Computed values

hafnium oxide, primary O recoil, monoclinic baddeleyite structure, axes a < b < c, β = 99°, bonded to 3 Hf, 192-atom cell at 0 K, kicked about 3° off the line of one of its bonds, towards that neighbour, 3° from pointing at a bonded neighbour, 68° from the c axis, on a line that passes 0.1 Å from the Hf atom 2.0 Å ahead, one trajectory after a recoil of 35.7 eV | r²SCAN molecular dynamics (remark: the pseudopotentials are a few % off in the closest collision) | potential energy relative to the perfect crystal at 27.55 fs 18.18 eV | potential energy relative to the perfect crystal at 42.14 fs 18.68 eV | potential energy relative to the perfect crystal at 62.55 fs 23.23 eV | potential energy relative to the perfect crystal at 94.24 fs 22.32 eV | potential energy relative to the perfect crystal at 139.67 fs 19.91 eV | potential energy relative to the perfect crystal at 210.29 fs 15.81 eV
gaseous BCl2(NMe3), name: dichloro(trimethylamine)boron | ωB97M-V//ωB97X-D3(BJ) (remark: not checked against measurements) | first vertical ionization energy 6.19 eV | adiabatic ionization energy 5.02 eV | adiabatic EA (anion relaxes to weakly associated fragments) 0.22 eV | E(neutral) − E(anion) at the optimised anion geometry (weakly bound fragments) 2.39 eV
aqueous oxidation of the Si-Si bond of Si(SiH3)(PH2)(OH)-SiH3 (a cluster model of silicon with phosphorus) by peracetic acid, stepwise oxidative pathway, 1 M etchant, 3 added explicit waters | ωB97M-V/C-PCM//B3LYP-D4 (remark: this method missed its lab check; the change with temperature is unreliable) | base-10 logarithm of the per-bond Eyring rate in s⁻¹ at 80 °C and an etchant concentration of 1 mol L⁻¹ -3.2
trigonal Pd₂Al₃ (space group P3̄m1, no. 164), Al self-interstitial | r2SCAN | defect relaxation volume (180-site supercell) 6.4 Å³ | d_min(defect–Al) 2.70 Å | Bader net charge of the aluminum atom forming the defect 0.81 e
Al₂O₃ film on the As-terminated In₀.₅Ga₀.₅As(001) substrate, Al atom (bonded to 4 O at 1.72 to 1.88 Å; 1.8 Å into the amorphous Al2O3 from the interface) in a stack | r²SCAN ΔSCF on HSE06 geometries (remark: atoms' shifts narrowly missed their lab check; one small model of the interface; the alloy is an ordered stand-in; the frozen core made Al's shifts 12% off in test molecules) | EB − ⟨EB⟩ for Al 2p (average taken inside the amorphous Al₂O₃) -0.60 eV
gas-phase ion-pair formation e⁻ + CF3C≡CH → CF2CCH⁺ + F⁻ + e⁻, parent molecule: 3,3,3-trifluoropropyne | B2GP-PLYP-D3(BJ)//ωB97X-D3(BJ) (remark: not checked against measurements) | thermodynamic energy threshold E_thr at 0 K 9.68 eV
model SiOCH: methylated a-SiO₂, 2.8 Si-CH₃ nm⁻², 1.4 OH nm⁻², reaction O-H* + MoO2Cl2 → O-MoO2Cl* + HCl at a full inhibitor layer of acetic acid (bound by AcOH + OH* → C2H3O2* + H2O; 0.7 per nm²), 1.45 nm² surface unit cell, gas-phase pressure of 10 Pa | transition-state theory on optB88-vdW//r²SCAN+rVV10 (remark: not checked against measurements; one patch of a glass that a learned potential made; the slab may have a lower form; with estimated vibrations) | log10 of net reaction events per site per second at 250 °C, disregarding competing reactions -4.7 | log10 of net reaction events per site per second at 400 °C, disregarding competing reactions -3.7 | log10 of net reaction events per site per second at 550 °C, disregarding competing reactions -3.0
perovskite SrTiO₃ with 1 Ti replaced by Si in a supercell of 8 formula units, space group R3̄, zero stress, pseudocubic axes with a ≤ b ≤ c | PBEsol (remark: the same calculation in r2SCAN+rVV10 missed its lab check; omits the quantum motion that keeps real SrTiO3 non-polar) | soft phonon frequency for polarization along a 49 cm^-1 | soft-mode frequency (E ∥ b) 49 cm^-1 | soft-mode frequency ωs in the c direction 49 cm^-1 | relative contribution of the soft mode to the lattice dielectric constant along a 0.41 | relative contribution of the soft mode to the lattice dielectric constant along b 0.41 | soft-mode fraction of the ionic dielectric constant along c 0.41